Calculated properties

C10H14N3NaO5S (space group P-1)
functional: r²SCAN+rVV10
m_e* (21° from [110]): 4.5 m_e
effective mass of electrons at an angle of 20° to the crystallographic b axis: 16 m_e
electron m* at 9° relative to the a–b plane normal: 35 m_e

Cr4SbSe8 (space group R-3m)
functional: HSE06
theoretical band gap: 0.00 eV

FeZr3F15 (space group #167)
functional: r²SCAN+U
energy above hull (E_hull): 5 meV atom⁻¹
volumetric mass density: 4.48 g cm⁻³

Co13Ni2 (space group #2)
functional: r2SCAN
electronic DOS at the Fermi energy: 0.89 per eV per atom

BaCa2RhO5 (space group #71)
functional: r2SCAN
elastic stiffness constant C11: 302 GPa
elastic stiffness constant C12: 53.1 GPa
elastic stiffness constant C13: 86.3 GPa
elastic stiffness constant C22: 240 GPa
elastic stiffness constant C23: 66.5 GPa
elastic stiffness constant C33: 237 GPa

UTiCl6 (space group #12)
functional: r²SCAN+U+rVV10
Ti–Cl nearest-neighbor distance: 2.50 Å
U–Cl nearest-neighbor distance: 2.66 Å

BaCu2Bi2 (space group P4/nmm)
functional: r²SCAN+rVV10
mean Ba Bader volume: 27.1 Å^3
mean Cu Bader volume: 17.7 Å^3
mean Bi Bader volume: 31.7 Å^3

NaCaVF6 (space group #102)
functional: r²SCAN+U shifted to the HSE06 gap
ordinary-ray index of refraction at a wavelength of 589 nm: 1.44
n_c(589 nm): 1.46

α-Na2PtO3 (space group #15)
functional: r2SCAN
B/G ratio: 1.82
longitudinal sound velocity v_L: 5.17 km s⁻¹
transverse speed of sound: 2.91 km s⁻¹
mean acoustic wave velocity: 3.24 km s⁻¹
θ_D: 431 K
κ_min: 1.2 W m⁻¹ K⁻¹

Hf3Se4 (space group C2/m)
functional: r2SCAN
volume: 21.9 Å³/atom

Ag2Zn(CO3)2 (space group R-3)
functional: r2SCAN
electric field gradient (EFG) V_zz at carbon nuclei: 2.87 ×10²¹ V/m²
EFG asymmetry parameter η at the C site: 0.00
electric field gradient (EFG) V_zz at oxygen nuclei: -12.3 ×10²¹ V/m²
EFG asymmetry parameter η at the O site: 1
absolute value of eQV_zz/h at the oxygen nucleus: 7.64 MHz
O NQR frequency ν_NQR (highest line): 2.02 MHz

La6SiN4 (space group #63)
functional: r2SCAN
number of 5d electrons per lanthanum atom in filled states: 1.7
occupied La 5d band center relative to the Fermi level: -2.26 eV
number of 4f electrons per lanthanum atom in filled states: 0.2
occupied La 4f band center relative to the Fermi level: -2.20 eV
number of 3p electrons per silicon atom in filled states: 2.9
occupied Si 3p band center relative to the Fermi level: -1.53 eV